Simulation summary

We ran r2SCAN+rVV10 on rev-vdW-DF2 geometries on an ordered monolayer of the carboxylic acid C12H22O2 (R-COOH → RCOO* + H*, R = undec-10-enyl, H* on a surface anion) on bare α-Al2O3(0001) slab (remark: this kind of calculation missed its lab check) and found that its surface density that minimises the energy per adsorbed molecule (2.56, 3.41 and 5.11 compared) is 3.41 molecules/nm². When wz-AlN:Zn,Ge with 12.5% Zn and 12.5% Ge as percentages of all cation sites (cell and ions relaxed to zero stress, single Al36Zn6Ge6N48 SQS cell) is calculated with PBEsol (remark: the same calculation in r2SCAN+rVV10 missed its lab check), the electromechanical coupling coefficient k_t² is 4.8 %. We ran HSE06 ΔSCF on r2SCAN+rVV10 geometries on a surface O atom (bonded to 2 H and Zn; donating an H bond to Br, donating an H bond to O; 0.6 Å above the adsorbate-free surface's top heavy atom) beside reacted HBr (split into Br (on Zn) and H (on O)) on hydroxylated wurtzite ZnO(0001), with 5.6 bridging OH per nm² (coverage 0.92 per nm²) (remark: its lab check passed, but had no case like this; the slab has an unscreened polarization field; the slab's own field lowers the top's lines by roughly 0.2 eV against the substrate's; other products may be lower) and found that its O 1s XPS binding energy referred to the vacuum level of the surface before adsorption and calibrated to a single measured peak is 536.29 eV and its XPS chemical shift of O 1s from the substrate component is 3.18 eV. When an In atom (with a share of the trapped electrons; neighbours O at 2.10, 2.13 and 2.14 Å; nearest metal In at 2.79 Å; 2.74 Å from the defect) at interstitial H (charge -1; as a hydroxyl; nearest metals Zn at 2.4 Å, Ga at 2.5 Å, Ga at 2.5 Å, In at 2.7 Å and Zn at 3.2 Å) in InGaZnO4 (amorphous) is calculated with LAK ΔSCF on r2SCAN geometries (remark: not checked against measurements; a learned potential made the glass; metals trap two of the electrons, and in HSE06 such forms are almost never as stable as charge +1; includes a lasting rearrangement of the glass; without the cell's charged background, about 0.2 eV higher per unit of positive charge), the In 3d binding energy relative to the average for indium in the defect-free film is -0.30 eV. We ran harmonic transition-state theory on rev-vdW-DF2 on Ru(CH3C(CH2)CH3)Cl(CO)3* → RuCl(CO)3* + CH3C(CH2)CH3* on the Al-terminated RuAl(100) surface (remark: this method missed its lab check on barriers; only an estimate, as no saddle converged) and found that its log10(kf/s⁻¹) at 200 °C is 11.1, its log10(kf/s⁻¹) at 300 °C is 11.6, its log10(kf/s⁻¹) at 400 °C is 12.0 and its log10 of the reverse rate constant in s⁻¹ at 300 °C, per site at unit coverages is 4.6. We ran a collision-limit estimate on ωB97M(2)//PBE0-D3(BJ) on the gas-phase reaction BCl3(SMe2) → BCl3 + Me2S (remark: not checked against measurements) and found that its upper limit of log10 k∞ (k∞ in s⁻¹) at 200 °C is 11.1 and its upper limit of log10 k∞ (k∞ in s⁻¹) at 300 °C is 12.3. We ran rev-vdW-DF2//r2SCAN+rVV10 on the reaction Ga(CH3)3(g) → Ga(CH3)2* + CH3* (dissociative adsorption; Ga(CH3)2 goes to the N atom and CH3 to the Ga atom) at two bonded surface atoms (bare Ga and bare N) on clean Al0.25Ga0.75N(10-10) (1.29 nm² cell) (remark: not checked against measurements; one random arrangement of the alloy) and found that its adsorption energy prior to reaction, negative for binding is -1.47 eV and its reaction energy relative to the separated reactants is -2.32 eV. We ran HSE06 on r2SCAN geometries on an O atom (bonded to 2 In, 1 Ga and 1 Zn; 3.30 Å from the defect) at interstitial H (charge +1; as a hydroxyl; nearest metals Zn at 2.5 Å, In at 2.7 Å, Zn at 2.7 Å, In at 2.8 Å and Zn at 2.8 Å) in amorphous multicomponent oxide with In, Ga and Zn cations in a mole ratio of 3:1:1 (remark: such values missed their lab check; a learned potential made the glass) and found that its electric quadrupole coupling constant C_Q of the O-17 nucleus is -1.66 MHz. When Al(C2H5)Cl2(ads) on Al-terminated CuAl2(001), θ phase is calculated with detailed balance with unit sticking on rev-vdW-DF2 (remark: this method missed its lab check on binding energies), the log10(k_des/s⁻¹) at 200 °C is 0.1, the log10(k_des/s⁻¹) at 300 °C is 3.0 and the log10(k_des/s⁻¹) at 400 °C is 5.1. We ran HISS + one-dimensional multiphonon theory with HSE06 coupling on Co_i in 4H-carborundum (P6_3mc) (total spin moment of 2 μB in the +1 charge state and 1 μB in the 0 charge state, with a metastable structure in the +1 charge state) (remark: one charge is never the lowest (negative U); other routes probably dominate; such values missed their lab check badly, and real capture can be far faster) and found that its electron capture cross-section σn at 300 K via direct multiphonon emission, defect charge q = +1 before capture is 1.6e-21 cm². When cleavage of bromine from surface-bound SiBr3CH3, with SiBr2CH3 and Br both staying adsorbed, on TaSi2(10-12) terminated by silicon is calculated with RPBE//rev-vdW-DF2 (remark: the reactant is unbound in this method, so this means little), the transition-state energy relative to the adsorbed reactant is 0.66 eV. We ran rev-vdW-DF2 on one Zn atom filling a single Si vacancy 2.1 Å beneath the Sc-terminated (010) facet of ScSi (axes c < a < b) (remark: this method missed its lab check on pure metals; run without spin, though it may be magnetic; reference state: run without spin, though it may be magnetic) and found that its impurity segregation energy, E(this site) − E(same site type 5.4 Å deep) is -0.16 eV. When a free-standing 0.99 nm thick (0001) film of tungsten monocarbide (WC) (P-6m2) (7 atomic planes, top and bottom surfaces terminated by tungsten) is calculated with r2SCAN, the g(EF), electronic density of states per atom at the Fermi level is 0.218 states/(eV atom). We ran scalar-relativistic r2SCAN on an isolated pair of neutral Y and Sb atoms (lowest electronic state found) and found that its energy of the highest occupied orbital at an internuclear distance of 0.7 Å is -4.30 eV, its energy of the highest occupied orbital at an internuclear distance of 0.8 Å is -4.33 eV, its energy of the highest occupied orbital at an internuclear distance of 0.9 Å is -4.35 eV, its energy of the highest occupied orbital at an internuclear distance of 1 Å is -4.17 eV, its energy of the highest occupied orbital at an internuclear distance of 1.1 Å is -3.80 eV and its energy of the highest occupied orbital at an internuclear distance of 1.2 Å is -3.32 eV. We ran rev-vdW-DF2//r2SCAN+rVV10 on the reaction [C5H6O2]H* + MoO2Cl2 → [C5H6O2]MoOCl2(OH)* at a full inhibitor layer of acetylacetone (enol) (bound by Hacac → C5H7O2* + ½ H2; 2.4 per nm²) on bare Pt(111) (1.67 nm² cell) (remark: not checked against measurements) and found that its transition-state energy relative to the separated reactants is 0.09 eV, its activation barrier from the adsorbed state is 0.70 eV and its energy of the adsorbed products relative to the separated reactants is -0.68 eV. We ran RPBE on an isolated Mo adatom on a pseudomorphic Ir monolayer on Rh(111) (remark: the same calculation in r2SCAN+rVV10 missed its lab check on metal adatoms; the added element's arrangement is assumed) and found that its E_ads (vs. isolated atom, negative = bound) is -4.791 eV. When HfCp2Cl2 adsorbed on amorphous SiO2 with 4.1 OH per nm² (undissociated, 0.69 molecules/nm²) is calculated with r2SCAN+rVV10 (remark: one small patch, and a learned potential made the glass; the surface is metastable, as it has a lower form), the deformation energy of the surface is 0.20 eV, the adsorbate distortion energy is 0.05 eV, the interaction energy of the deformed adsorbate and surface is -1.50 eV and the nonlocal dispersion component of E_ads is -0.59 eV. When hafnium diphosphide (HfP2) (Pnma) (structure optimized with r2SCAN, axes chosen so that c > a > b) is calculated with HSE06 + Boltzmann transport with a constant mean free path (remark: the same calculation in r2SCAN missed its lab check; the mean Hall coefficient's sign depends on the scattering that is assumed; so anisotropic that a polycrystal's value can lie far from the mean), the nH(295 K) from the magnitude of the mean Hall coefficient is 1.03 ×10²² cm⁻³ and the ratio of Hall mobility to mean free path (in nm) at 295 K is 0.908 cm2/V·s. When Ti-doped wurtzite ZnO with Ti on 2.08% of cation sites and charge-compensating vacancies on 2.08% of cation sites (σ = 0, Zn46TiO48 SQS (one configuration), homogeneous P reversal, wurtzite → h-BN-like → inverted wurtzite) is calculated with r2SCAN+rVV10 (remark: not checked against measurements), the activation barrier for ferroelectric switching is 88.2 meV per formula unit, the relative energy of the reversed state (initial state = 0, dopants not redistributed) is 0.0 meV per formula unit and the spontaneous polarization Ps (half the switched charge along c) is 84.8 μC/cm². We ran r2SCAN+rVV10 on HfO2, o-phase, Pbca, antipolar (epitaxial constraint: polar phase (001), biaxial strain +3%, orientation chosen by lowest energy for this phase) (remark: not checked against measurements) and found that its ΔE vs. polar Pca21 film is -30.4 meV per formula unit. When the Al + O2CH dissociation channel of the isolated Al(O2CH) molecule is calculated with CCSD(T)//ωB97X-D3(BJ) (remark: not checked against measurements), the BDE at 0 K is 5.51 eV. We ran r2SCAN+rVV10 on a C atom (bonded to H, 2 C and Mg; one of 6 alike) of intact adsorbed MgCp2 on pristine C54 TiSi2(001) (coverage 0.64 × 10¹⁴ cm⁻²) (remark: the thin slab distorts; the surface is metastable, as it has a lower form; partly dissociated, with a bond stretched by over 18%) and found that its r(C-H) is 1.08 Å, its shortest C-C bond distance is 1.40 Å, its longest C–C bond length is 1.43 Å, its r(C-Mg) is 2.47 Å and its height h above the top non-H atom of the adsorbate-free slab is 4.4 Å. We ran ωB97M-V/SMD//B3LYP-D4 on the reaction SiH2(SiH3)-SiH3 + HF2⁻ (Si-Si cleavage, aqueous, Si cluster model) (1 M etchant, 3 more waters treated explicitly, associative channel) (remark: this method missed its lab check; the change with temperature is unreliable; rough, as its top isn't a saddle) and found that its Δ‡G at 80 °C (greatest increase from the reactants or any preceding local minimum) is 113.4 kJ/mol and its log10 of the pseudo-first-order Eyring rate constant per bond in s⁻¹ at 80 °C and 1 mol/L etchant is -3.9. When a Ga atom (bonded to 4 O; 3.17 Å from the defect) at interstitial H (charge +1; as a hydroxyl; nearest metals Ga at 2.4 Å, In at 2.6 Å, In at 2.9 Å, Zn at 3.0 Å and Ga at 3.1 Å) in amorphous multicomponent oxide with In, Ga and Zn cations in a mole ratio of 2:3:1 is calculated with LAK on r2SCAN geometries (remark: such values missed their lab check; a learned potential made the glass; includes a lasting rearrangement of the glass), the C_Q(⁷¹Ga) is 21.1 MHz. When the gas-phase dissociative ionization e⁻ + Ni(CO)3(PMe3) → Ni(CO)2(PMe3)⁺ + CO + 2 e⁻ is calculated with B2GP-PLYP-D3(BJ)//ωB97X-D3(BJ) (remark: not checked against measurements; the double hybrid and the other functionals disagree), the 0 K thermochemical threshold energy is 10.16 eV. When an O atom (bonded to 3 In and 1 Ga; 2.73 Å from the defect) at an O vacancy (charge +2; the missing O was bonded to 2 In and 2 Zn; nearest metals In at 2.2 Å, Zn at 2.3 Å, Zn at 2.4 Å, In at 2.5 Å and In at 3.4 Å) in amorphous In-Ga-Zn oxide (In:Ga:Zn = 4:2:3) is calculated with LAK on r2SCAN geometries (remark: such values missed their lab check; a learned potential made the glass), the electric quadrupole coupling constant C_Q of the O-17 nucleus is -3.03 MHz. We ran r2SCAN+rVV10 on tetragonal (P42/nmc) Hf0.5Zr0.5O2 co-doped with Y on 3.12% and Ga on 3.12% of the cation sites, with compensating vacancies on 1.56% of the O sites (cell and ions relaxed to zero stress, single Hf15Zr15YGaO63 SQS cell) (remark: not checked against measurements; the tetragonal cell is distorted, and is tetragonal only on average) and found that its mean electronic dielectric constant is 4.84. When a free-standing (001) film of 6 cation layers cut from polar orthorhombic (Pca21) Hf0.5Zr0.5O2 (polar axis c, Hf and Zr in alternate planes, with 3 H2O taken up on each face and 1 × (H⁺ taken off on the positive face and H⁺ added on the negative face) per 26 Å² cell) is calculated with r2SCAN+rVV10 (remark: not checked against measurements; some molecules are loosely bound and turn easily; sensitive to the arrangement of H; the k-mesh can miss a band edge), the Eea relative to the bulk conduction-band edge (positively polarised face) is 1.76 eV and the electron affinity (EA) based on the bulk conduction band edge, on the face with negative polarisation charge is 0.82 eV. We ran ωB97M-V without VV10//ωB97X-D3(BJ) on gaseous Ta(O)H(OiPr)2 (name: hydridodiisopropoxooxotantalum) and found that its permanent dipole moment is 2.84 D. When an O-Hf2 dangling bond near the amorphous-HfO2/monolayer-WSe2 heterointerface (1.5 Å into the amorphous HfO2 from interface 1, total charge 0, reaction: O-H + H′2 → O-H′ + HH′) is calculated with r2SCAN+rVV10 + harmonic transition-state theory (remark: one path at one site in one model; only H's modes are counted; no tunnelling; not checked against measurements), the deuterium kinetic isotope effect (kH/kD) on the forward rate constant at 125 °C is 4.3, the deuterium kinetic isotope effect (kH/kD) on the forward rate constant at 400 °C is 2.8, the kH/kD for the reverse reaction at 125 °C is 4.0 and the kH/kD for the reverse reaction at 400 °C is 2.8. When an isolated neutral Mg–V atom pair (lowest state found, a positive value means V is the positive end of the dipole) is calculated with scalar-relativistic r2SCAN, the dipole at 0.45 Å internuclear separation is 3.86 D, the dipole at 0.5 Å internuclear separation is 3.81 D, the dipole at 0.6 Å internuclear separation is 3.39 D, the dipole at 0.7 Å internuclear separation is 2.56 D, the dipole at 0.8 Å internuclear separation is 1.30 D and the dipole at 0.9 Å internuclear separation is -0.43 D. We ran ωB97X-D3(BJ) on the gas-phase reaction Hf(CH3O)(MeCp)2(CH3) + C6H5OH → Hf(OC6H5)(MeCp)2(CH3) + CH3OH (second reactant: a molecular model of a phenolic hydroxyl; surface modeled: an oxidised carbon mask, or a resist) and found that its entropy of the singlet transition state relative to the separated reactants at 298 K and 1 bar is -206.6 J/(mol K) and its ZPVE term in the enthalpy barrier for the singlet channel with respect to infinitely separated reactants is -2.2 kJ/mol.